Computed values

α-cristobalite SiO2(101) surface with 4.9 single silanol groups per nm², band of the Si-O stretch of OH bonded to Si (mixed with the motion of the slab's own bonds; bend of OH bonded to Si; the higher in wavenumber of 2 such; 4 modes per cell) at the reacting site after the step Zn-O-H* + HfCl4 → Zn-O-HfCl3* + HCl (earlier: ZnMe2 binds at O-H and loses Me as CH4, then H2O replaces the grafted group's Me with OH, releasing CH4), 1.6 nm² cell | rev-vdW-DF2 (remark: not checked against measurements; the product may have lower forms) | IR band intensity per simulation cell (electric field along the surface normal): 44 km/mol